DFT results

In8As7P (space group F-43m, No. 216) by r2SCAN+rVV10 => compression modulus 61 GPa